DFT results

Formula, Case, Theory, Remark, Barrier to hop into a neighbouring Ru vacancy [eV]
substitutional W on the Ru site in amorphous Ru50Zr50, average over sites, DFT (r2SCAN), not checked against measurements; a learned potential made the glass; sites were chosen for an easy hop of the host's atom, 1.29